Computed values

[harmonic transition-state theory on rev-vdW-DF2] the reaction SiH2OC(CH3)(CHC(CH3)(O))* → acac* + SiH2* on Cu(111), acac: acetylacetonate (remark: this method missed its lab check on barriers): log10 of the forward rate constant in s⁻¹ at 200 °C = 4.1, log10 of the forward rate constant in s⁻¹ at 300 °C = 5.5, log10 of the forward rate constant in s⁻¹ at 400 °C = 6.5, log10 of the reverse rate coefficient in s⁻¹ per surface site at 300 °C, for unit coverages of the reacting species = 11.0
[harmonic transition-state theory on RPBE//rev-vdW-DF2] AlClI₂(a) → AlClI(a) + I(a) on IrAl(110)-Al/Ir: log10 of the forward rate constant in s⁻¹ at 200 °C = 11.7, log10 of the forward rate constant in s⁻¹ at 300 °C = 11.8, log10 of the forward rate constant in s⁻¹ at 400 °C = 11.9, log10 of the reverse rate coefficient in s⁻¹ per surface site at 300 °C, for unit coverages of the reacting species = 11.3, log10 of the reaction probability per gas-surface collision at 300 °C = 0.0
[harmonic transition-state theory on optB88-vdW//rev-vdW-DF2] *C₂H₅ → *CH₃CH + *H on t-WSi₂(112) (tetragonal phase, Si-terminated) (remark: the same calculation in rev-vdW-DF2 missed its lab check on barriers; the barrier may be too low, as DFT didn't follow the whole path): log10 of the forward rate constant in s⁻¹ at 200 °C = -3.3, log10 of the forward rate constant in s⁻¹ at 300 °C = -0.6, log10 of the forward rate constant in s⁻¹ at 400 °C = 1.4
[harmonic transition-state theory on rev-vdW-DF2] reaction Mo(NH)* → Mo* + NH* on Mo/N-terminated β-Mo2N(001) (remark: this method missed its lab check on barriers; the program warned about an electronic state; the saddle has no imaginary mode on a rigid slab; the barrier may be too low, as DFT didn't follow the whole path): log10 of the forward rate constant in s⁻¹ at 200 °C = 2.5, log10 of the forward rate constant in s⁻¹ at 300 °C = 4.2, log10 of the forward rate constant in s⁻¹ at 400 °C = 5.3
[harmonic transition-state theory on RPBE//rev-vdW-DF2] reaction Ni(CH2CHCH2)(Cp)* → Ni(CH2CHCH)(Cp)* + H* on Si-terminated NiSi2(111): log10 of the forward rate constant in s⁻¹ at 200 °C = -0.7, log10 of the forward rate constant in s⁻¹ at 300 °C = 1.7, log10 of the forward rate constant in s⁻¹ at 400 °C = 3.4, log10 of the reverse rate coefficient in s⁻¹ per surface site at 300 °C, for unit coverages of the reacting species = -0.3, log10 of the reaction probability per gas-surface collision at 300 °C = -13.1
[harmonic transition-state theory on r²SCAN+rVV10//rev-vdW-DF2] the reaction CH3CH(CH3)NC(CH3)(O)NCH(CH3)CH3* → iPr-amd* + O* on Co(0001), iPr-amd: N,N'-diisopropylacetamidinate (remark: the same calculation in rev-vdW-DF2 missed its lab check on barriers): log10 of the forward rate constant in s⁻¹ at 200 °C = 7.8, log10 of the forward rate constant in s⁻¹ at 300 °C = 8.8, log10 of the forward rate constant in s⁻¹ at 400 °C = 9.5, log10 of the reverse rate coefficient in s⁻¹ per surface site at 300 °C, for unit coverages of the reacting species = -0.2
[harmonic transition-state theory on optB88-vdW//rev-vdW-DF2] the reaction Si2Cl6* → SiCl2SiCl3* + Cl* on Si-terminated Mo3Si(110) (remark: the same calculation in rev-vdW-DF2 missed its lab check on barriers; DFT didn't follow the whole path): log10 of the forward rate constant in s⁻¹ at 200 °C = 11.6, log10 of the forward rate constant in s⁻¹ at 300 °C = 11.7, log10 of the forward rate constant in s⁻¹ at 400 °C = 11.8, log10 of the reverse rate coefficient in s⁻¹ per surface site at 300 °C, for unit coverages of the reacting species = 0.2, log10 of the reaction probability per gas-surface collision at 300 °C = -0.1
[harmonic transition-state theory on r²SCAN+rVV10//rev-vdW-DF2] the reaction MoO2Br2* → MoO2Br* + Br* on Mo(110) (remark: the same calculation in rev-vdW-DF2 missed its lab check on barriers; it probably has a faster way to split): log10 of the forward rate constant in s⁻¹ at 200 °C = 9.3, log10 of the forward rate constant in s⁻¹ at 300 °C = 9.8, log10 of the forward rate constant in s⁻¹ at 400 °C = 10.2, log10 of the reverse rate coefficient in s⁻¹ per surface site at 300 °C, for unit coverages of the reacting species = 7.6, log10 of the reaction probability per gas-surface collision at 300 °C = 0.0
[harmonic transition-state theory on r²SCAN+rVV10//rev-vdW-DF2] the reaction W(C2H4)* → W* + C2H4* on W(110) (remark: the same calculation in rev-vdW-DF2 missed its lab check on barriers): log10 of the forward rate constant in s⁻¹ at 200 °C = 8.2, log10 of the forward rate constant in s⁻¹ at 300 °C = 9.1, log10 of the forward rate constant in s⁻¹ at 400 °C = 9.7, log10 of the reverse rate coefficient in s⁻¹ per surface site at 300 °C, for unit coverages of the reacting species = 7.1
[harmonic transition-state theory on r²SCAN+rVV10//rev-vdW-DF2] the reaction N2H4* → 2 NH2* on Rh(111) precovered with 4.0 Cl per nm², 1.01 nm² cell (remark: the same calculation in rev-vdW-DF2 missed its lab check on clean surfaces' barriers; the slab's lower magnetic state isn't used): log10 of the forward rate constant in s⁻¹ at 200 °C = 8.0, log10 of the forward rate constant in s⁻¹ at 300 °C = 9.0, log10 of the forward rate constant in s⁻¹ at 400 °C = 9.6, log10 of the reverse rate coefficient in s⁻¹ per surface site at 300 °C, for unit coverages of the reacting species = -1.3
[harmonic transition-state theory on r²SCAN+rVV10//rev-vdW-DF2] the reaction CHNH2* → CNH2* + H* on Si-terminated CoSi2(111) (remark: the same calculation in rev-vdW-DF2 missed its lab check on barriers): log10 of the forward rate constant in s⁻¹ at 200 °C = 5.9, log10 of the forward rate constant in s⁻¹ at 300 °C = 7.3, log10 of the forward rate constant in s⁻¹ at 400 °C = 8.3, log10 of the reverse rate coefficient in s⁻¹ per surface site at 300 °C, for unit coverages of the reacting species = 5.2
[harmonic transition-state theory on rev-vdW-DF2] the reaction Ir(EtCp)(cod)* → Ir(EtCp)* + cod* on Si-terminated IrSi(011) (axes b < a < c), cod: 1,5-cyclooctadiene (remark: this method missed its lab check on barriers; the path may rise further; the barrier may be far too high, as the path may not begin at the reactant's lowest pose; only an estimate, as no saddle converged): log10 of the forward rate constant in s⁻¹ at 200 °C = 4.5, log10 of the forward rate constant in s⁻¹ at 300 °C = 5.8, log10 of the forward rate constant in s⁻¹ at 400 °C = 6.7, log10 of the reverse rate coefficient in s⁻¹ per surface site at 300 °C, for unit coverages of the reacting species = -11.7, log10 of the reaction probability per gas-surface collision at 300 °C = -1.3
[harmonic transition-state theory on RPBE//rev-vdW-DF2] Zr(CH₂)(CH₃)* → Zr(CH₃)* + CH₂* step on the Si-terminated ZrSi₂(021) slab (bulk axes ordered c < a < b) (remark: the barrier may be too low, as DFT didn't follow the whole path): log10 of the forward rate constant in s⁻¹ at 200 °C = 1.8, log10 of the forward rate constant in s⁻¹ at 300 °C = 3.7, log10 of the forward rate constant in s⁻¹ at 400 °C = 5.1, log10 of the reverse rate coefficient in s⁻¹ per surface site at 300 °C, for unit coverages of the reacting species = 5.2
[harmonic transition-state theory on RPBE//rev-vdW-DF2] reaction Ti(N(CH3)2)3(Cp)* → Ti(N(CH3)2)2(Cp)* + N(CH3)2* on N/Ti-terminated TiN(100) (remark: the reactant is unbound in this method, so this means little): log10 of the forward rate constant in s⁻¹ at 200 °C = -13.6, log10 of the forward rate constant in s⁻¹ at 300 °C = -9.5, log10 of the forward rate constant in s⁻¹ at 400 °C = -6.6
[harmonic transition-state theory on optB88-vdW//rev-vdW-DF2] decomposition of surface-bound Al(CH₃)Cl to surface-bound AlCl and CH₃ on aluminum-terminated Al₃Ti(110) (remark: the same calculation in rev-vdW-DF2 missed its lab check on barriers): log10 of the forward rate constant in s⁻¹ at 200 °C = 7.5, log10 of the forward rate constant in s⁻¹ at 300 °C = 8.4, log10 of the forward rate constant in s⁻¹ at 400 °C = 8.9, log10 of the reverse rate coefficient in s⁻¹ per surface site at 300 °C, for unit coverages of the reacting species = 11.9
[harmonic transition-state theory on RPBE//rev-vdW-DF2] reaction Ni(tmeda)Cl2* + SiH3* → Ni(tmeda)Cl* + SiH3Cl* on Ni/Si-terminated NiSi(111), tmeda: tetramethylethylenediamine (remark: no saddle, as the path falls straight to the products; further bonds break past the saddle): log10 of the forward rate constant in s⁻¹ at 200 °C, per site at unit coverages = -0.2, log10 of the forward rate constant in s⁻¹ at 300 °C, per site at unit coverages = 1.8, log10 of the forward rate constant in s⁻¹ at 400 °C, per site at unit coverages = 3.2, log10 of the reverse rate coefficient in s⁻¹ per surface site at 300 °C, for unit coverages of the reacting species = -2.3
[harmonic transition-state theory on rev-vdW-DF2] SiI₂* → SiI* + I* step on the Si-terminated RhSi(011) slab (MnP prototype, axes b < a < c) (remark: this method missed its lab check on barriers): log10 of the forward rate constant in s⁻¹ at 200 °C = 8.8, log10 of the forward rate constant in s⁻¹ at 300 °C = 9.4, log10 of the forward rate constant in s⁻¹ at 400 °C = 9.9, log10 of the reverse rate coefficient in s⁻¹ per surface site at 300 °C, for unit coverages of the reacting species = 9.7, log10 of the reaction probability per gas-surface collision at 300 °C = 0.0
[harmonic transition-state theory on RPBE//rev-vdW-DF2] the reaction SiF4* → SiF3* + F* on Si-terminated TaSi2(10-12): log10 of the forward rate constant in s⁻¹ at 200 °C = 1.4, log10 of the forward rate constant in s⁻¹ at 300 °C = 3.1, log10 of the forward rate constant in s⁻¹ at 400 °C = 4.4, log10 of the reverse rate coefficient in s⁻¹ per surface site at 300 °C, for unit coverages of the reacting species = 2.6, log10 of the reaction probability per gas-surface collision at 300 °C = -12.7
[harmonic transition-state theory on RPBE//rev-vdW-DF2] SiH₂F₂(a) → SiHF₂(a) + H(a) on CoSi(100)-Co/Si (remark: it probably has a faster way to split): log10 of the forward rate constant in s⁻¹ at 200 °C = 9.7, log10 of the forward rate constant in s⁻¹ at 300 °C = 10.3, log10 of the forward rate constant in s⁻¹ at 400 °C = 10.7, log10 of the reverse rate coefficient in s⁻¹ per surface site at 300 °C, for unit coverages of the reacting species = 10.3, log10 of the reaction probability per gas-surface collision at 300 °C = -0.6
[harmonic transition-state theory on optB88-vdW//rev-vdW-DF2] step Cu(CH₃NC(CH₃)NCH₂)* → Cu* + CH₃NC(CH₃)NCH₂* on the Al-terminated θ-CuAl₂(001) surface (remark: the same calculation in rev-vdW-DF2 missed its lab check on barriers; no saddle, as the path falls straight to the products): log10 of the forward rate constant in s⁻¹ at 200 °C = 10.9, log10 of the forward rate constant in s⁻¹ at 300 °C = 11.1, log10 of the forward rate constant in s⁻¹ at 400 °C = 11.2
[harmonic transition-state theory on RPBE//rev-vdW-DF2] reaction Co(CH3C(O)CHC(CH2)O)(acac)* → Co(acac)* + CH3C(O)CHC(CH2)O* on Al/Co-terminated CoAl(110), acac: acetylacetonate (remark: the program warned about an electronic state; the barrier may be far too high, as the path may not begin at the reactant's lowest pose; DFT didn't follow the whole path): log10 of the forward rate constant in s⁻¹ at 200 °C = 10.8, log10 of the forward rate constant in s⁻¹ at 300 °C = 11.3, log10 of the forward rate constant in s⁻¹ at 400 °C = 11.6, log10 of the reverse rate coefficient in s⁻¹ per surface site at 300 °C, for unit coverages of the reacting species = 9.0
[harmonic transition-state theory on r²SCAN+rVV10//rev-vdW-DF2] reaction Ir(MeCp)(cod)* → Ir(cyclo[CCH2CH2CHCHCH2CH2CH])(MeCp)* + H* on Ir(111) precovered with 0.6 (MeCp) per nm², 1.61 nm² cell, cod: 1,5-cyclooctadiene (remark: the same calculation in rev-vdW-DF2 missed its lab check on clean surfaces' barriers; may be too fast, as any rise to the separated fragments isn't counted): log10 of the forward rate constant in s⁻¹ at 200 °C = 10.0, log10 of the forward rate constant in s⁻¹ at 300 °C = 10.3, log10 of the forward rate constant in s⁻¹ at 400 °C = 10.4
[harmonic transition-state theory on optB88-vdW//rev-vdW-DF2] dissociation of SiH* into H* and Si* on Si-terminated C54 TiSi₂(111) (remark: the same calculation in rev-vdW-DF2 missed its lab check on barriers): log10 of the forward rate constant in s⁻¹ at 200 °C = 9.8, log10 of the forward rate constant in s⁻¹ at 300 °C = 10.4, log10 of the forward rate constant in s⁻¹ at 400 °C = 10.8
[harmonic transition-state theory on rev-vdW-DF2] reaction Ta((CH3)3CN)(N(CH3)2)3(NH3)* → Ta((CH3)3CN)(N(CH3)2)3(NH2)* + H* on N-terminated ε-TaN(10-11) (remark: this method missed its lab check on barriers; further bonds break past the saddle): log10 of the forward rate constant in s⁻¹ at 200 °C = 10.6, log10 of the forward rate constant in s⁻¹ at 300 °C = 11.1, log10 of the forward rate constant in s⁻¹ at 400 °C = 11.4, log10 of the reverse rate coefficient in s⁻¹ per surface site at 300 °C, for unit coverages of the reacting species = -5.6